First-principles data

non-crystalline Ga2O3, Ga atom (bonded to 4 O; 3.82 Å from the defect) at interstitial H (charge -1; as a hydroxyl; nearest metals Ga at 2.4 Å, Ga at 2.4 Å, Ga at 2.8 Å, Ga at 3.0 Å and Ga at 3.3 Å) by LAK on r²SCAN geometries (remark: such values missed their lab check; a learned potential made the glass; metals trap two of the electrons, and in HSE06 such forms are almost never as stable as charge +1; includes a lasting rearrangement of the glass) -> quadrupole coupling C_Q of ⁷¹Ga -21.0 MHz
amorphous InGaZnO4 of low density (4.75 g/cm³), Ga atom (bonded to 4 O; 3.86 Å from the defect) at interstitial H (charge -1; as a hydroxyl; nearest metals Ga at 2.4 Å, Ga at 2.5 Å, Zn at 2.5 Å, Zn at 3.2 Å and In at 3.4 Å) by LAK on r²SCAN geometries (remark: such values missed their lab check; a learned potential made the glass; metals trap two of the electrons, and in HSE06 such forms are almost never as stable as charge +1; includes a lasting rearrangement of the glass) -> quadrupole coupling C_Q of ⁷¹Ga 26.9 MHz
In-Ga-O in the amorphous phase (In:Ga at. ratio 2:1), Ga atom (bonded to 4 O at 1.84 to 1.92 Å), no defects, quench #2 by HSE06 on r²SCAN geometries (remark: such values missed their lab check; a learned potential made the glass) -> quadrupole coupling C_Q of ⁷¹Ga 14.1 MHz
amorphous phase of In-Ga-Zn-O with 1:2:1 cation stoichiometry, Ga atom (bonded to 5 O at 1.86 to 2.00 Å), no defects, quench #3 by LAK on r²SCAN geometries (remark: such values missed their lab check; a learned potential made the glass) -> quadrupole coupling C_Q of ⁷¹Ga 14.1 MHz
amorphous In-Ga-Zn oxide (In:Ga:Zn = 4:2:3), Ga atom (bonded to 5 O; 3.78 Å from the defect) at an O vacancy holding one H (charge +1; as H on metal; the missing O was bonded to 3 In and 1 Zn; nearest metals In at 2.1 Å, In at 2.3 Å, Zn at 2.3 Å, In at 2.4 Å and Zn at 3.2 Å) by HSE06 on r²SCAN geometries (remark: such values missed their lab check; a learned potential made the glass; the sign means little, as η is near 1) -> quadrupole coupling C_Q of ⁷¹Ga -7.6 MHz
In-Ga-O in the amorphous phase (In:Ga at. ratio 1:1), Ga atom (bonded to 4 O; 3.72 Å from the defect) at an O vacancy (charge 0; the missing O was bonded to 3 In; nearest metals In at 1.8 Å, In at 2.0 Å, In at 2.0 Å, Ga at 3.2 Å and In at 3.6 Å) by HSE06 on r²SCAN geometries (remark: such values missed their lab check; a learned potential made the glass) -> quadrupole coupling C_Q of ⁷¹Ga 19.3 MHz
amorphous phase of In-Ga-Zn-O with 3:1:2 cation stoichiometry, Ga atom (bonded to 4 O at 1.82 to 1.87 Å) (the higher in coupling of 2 such), no defects, quench #5 by HSE06 on r²SCAN geometries (remark: such values missed their lab check; a learned potential made the glass) -> quadrupole coupling C_Q of ⁷¹Ga 12.4 MHz
amorphous phase of In-Ga-Zn-O with 1:3:2 cation stoichiometry, Ga atom (bonded to 4 O at 1.84 to 1.94 Å), no defects, quench #1 by r2SCAN (remark: such values missed their lab check; a learned potential made the glass) -> quadrupole coupling C_Q of ⁷¹Ga 16.5 MHz, field-gradient asymmetry η 0.27